## Ga2GeTe [I-42d, no. 122]
DFT (PBEsol) results
calculated energy gap: 0.24 eV

## HfSnSe4 [C2/m, no. 12], lattice fixed to that of HfSnS4
HSE06+D3(BJ) results
calculated energy gap: 0.00 eV

## Fr4ClBr3 [Pm-3m, no. 221]
hybrid DFT (HSE06) results
calculated energy gap: 5.04 eV

## B2AsN [P-4m2, no. 115], biaxially strained by +1.5% in the (001) plane, cell otherwise fixed
SG4 results
calculated energy gap: 0.00 eV